Simulation summary

According to HISS, the (100) surface of Na2MgSnSe4 (I-4) (10.3 Å film) has an electron affinity (EA) of 3.79 eV.

According to r2SCAN+rVV10, an isolated sheet of BrHIY (P6₃mc) (1-layer-thick film) (remark: doubtful) has an electron affinity (EA) of 2.53 eV.

According to hybrid DFT (HSE06), the (110) surface of CsInBr3 (Fm-3m) (16.1 Å film) has an electron affinity (EA) of 4.01 eV.

According to HISS+SOC, a (010)-oriented BaF₄Mg surface (Cmcm) (14.4 Å thick film) has an electron affinity (EA) of 0.85 eV.

At the hybrid DFT (HSE06) level, the (100) surface of In2GaPSb2 (I-4m2) (4.4 Å film) shows an electron affinity (EA) of 3.70 eV.

According to EV93, a neutral selenium-site vacancy (VSe) (site 1 of 4) in a sheet of Mo₃S₂Se₄ (supercell of 27 atoms) (remark: doubtful) has an electron affinity (EA) of 3.89 eV.

According to hybrid DFT (HSE06), a (110)-oriented BrF₂HgRb surface (P2₁/m) (11.7 Å thick film) has an electron affinity (EA) of 3.74 eV.

At the rev-vdW-DF2 level, the (11-20) surface of RbLi2YCl6 (R-3) (13.0 Å film) shows an electron affinity (EA) of 2.86 eV.

At the DFT (LDA) level, an isolated sheet of As₂Ge₂Sr shows an electron affinity (EA) of 4.02 eV.

At the rev-vdW-DF2 level, a (010)-oriented AgBiSe₃Sr surface (P2₁/m) (4.2 Å thick film) shows an electron affinity (EA) of 3.67 eV.

According to DFT (PBEsol), a (11-20)-oriented HRbS surface (R3m) (7.7 Å thick film) has an electron affinity (EA) of 1.69 eV.

According to DFT (PBEsol), a (100)-oriented CdHg₂S₃ surface (Cmc2₁) (18.6 Å thick film) has an electron affinity (EA) of 4.97 eV.

At the DFT (r2SCAN) level, an isolated sheet of GaRhSe₃ shows an electron affinity (EA) of 4.74 eV.

At the DFT (LDA) level, a (110)-oriented BInN₂ surface (I-42d) (4.8 Å thick film) shows an electron affinity (EA) of 4.49 eV.

At the HSEsol level, a (110) slab of Bi₃S₆Sb (slab thickness of about 8 Å, indexed in the ordered cell, S atoms nearest the surface replaced with Se) shows an electron affinity (EA) of 4.43 eV.

According to DFT (r2SCAN), a (11-20) slab of CrFrSe₂ (slab thickness of about 8 Å, indexed in the ordered cell, Fr atoms nearest the surface replaced with Cs) has an electron affinity (EA) of 2.81 eV.